DFT results

Formula, Space group, Theory, Calculated band gap [eV], measured
K₂LuF₅ (potassium lutetium fluoride), Cmcm, HSE06, 8.62, -
PdAsP, C2, HSE06, 0.87, PdAsP (phase not stated): band gap = 0.45 eV
Cs3Ca2H4F3, I4/mmm, HSE06, 4.77, -
ordered CsBr₂.₂₅Cl₀.₇₅, Pm, r²SCAN+rVV10, 2.54, -
NaAgBr₂ (sodium silver bromide), Pmmn, HSE06, 3.01, -
Ca₂ScAsO₆, R3̄, HSE06, 5.59, -
KLiMoO₄ (potassium lithium molybdenum oxide), Cc, evGW0, 8.00, -
AuTeI, P2₁/c, HSE06, 0.98, "optical gap = 0.9 eV (approximate value, spectral reflectance)"